According to mBEEF, Fe3CoNi8 (Cmmm) (+0.5% biaxial strain in the (001) plane) has a density of states within about 0.4 eV of the Fermi level of 0.529 states/eV per atom, a spin polarisation near the Fermi level of -47.92 % and a largest spin moment on one atom of 3.108 μB.

At the LDA level, Ti₆C₃S₂ (C2/m, monoclinic) (+2% biaxial (100) strain at constant perpendicular cell length) shows a density of states within about 0.4 eV of the Fermi level of 0.554 states/eV per atom.

At the r²SCAN level, magnesium tantalum oxide (MgTa₅O₁₂) (C2, monoclinic) (same cell size and shape as MgV₅O₁₂) shows a density of states within about 0.4 eV of the Fermi level of 0.151 states/eV per atom.

At the r²SCAN level, the Ti-Fe-Ir-Pt compound Ti₈Fe₆IrPt (I4/mmm, tetragonal) ((110) in-plane biaxial strain of -3%) shows a density of states within about 0.4 eV of the Fermi level of 0.790 states/eV per atom, an energy relative to the unstrained cell of 27.54 meV/atom and a mean in-plane stress, positive in tension of -9.965 GPa.

According to r²SCAN, Ti₃B₂O (Immm, orthorhombic) has a density of states within about 0.4 eV of the Fermi level of 0.224 states/eV per atom and an energy relative to the C2/m order of -23.79 meV/atom.

At the r²SCAN+rVV10 level, CoPtSe4 (P2/m) shows a density of states within about 0.4 eV of the Fermi level of 0.348 states/eV per atom.

According to WC, Ti3W3Al2C4 (P3m1) (-1.6% uniaxial strain along [0001]) has a density of states within about 0.4 eV of the Fermi level of 0.381 states/eV per atom.

At the r²SCAN level, silver tin indium telluride (AgSn₂InTe₄) (Imma, orthorhombic) (Imma-type order, 62% pairs of dissimilar atoms) shows a density of states within about 0.4 eV of the Fermi level of 0.395 states/eV per atom and an energy relative to the P2/m order of 24.02 meV/atom.

At the r²SCAN level, CuSrO₆I (P3̄1c, trigonal) (-3% biaxial (0001) strain at constant perpendicular cell length) (remark: doubtful: the average over energy may be far from the value at the Fermi level itself, and can even change the other way) shows a density of states within about 0.4 eV of the Fermi level of 0.550 states/eV per atom.

According to WC, the Hf-V-Mo-W compound HfV₈Mo₂W (P3m1, trigonal) has a density of states within about 0.4 eV of the Fermi level of 0.809 states/eV per atom.

According to LAK, spinel Ni₃S₄ has a density of states within about 0.4 eV of the Fermi level of 0.571 states/eV per atom.

According to r²SCAN, BaSrCu3O5 (C2/m) (C2/m order with 80% unlike pairs) has a density of states within about 0.4 eV of the Fermi level of 0.258 states/eV per atom and an energy relative to the Amm2 order of -3.242 meV/atom.

According to HISS, the Pt-Ti compound PtTi (R3̄m, rhombohedral) has a density of states within about 0.4 eV of the Fermi level of 0.876 states/eV per atom.

According to HISS, HfZrCu2Ga2 (P-6m2) (P-6m2 order with 25% unlike pairs) has a density of states within about 0.4 eV of the Fermi level of 0.341 states/eV per atom.

At the LDA level, TiWSSe₃ (C2/m, monoclinic) shows a density of states within about 0.4 eV of the Fermi level of 0.606 states/eV per atom.

At the SOGGA level, Mo2Zr2S5Te3 (P3m1) shows a density of states within about 0.4 eV of the Fermi level of 0.419 states/eV per atom.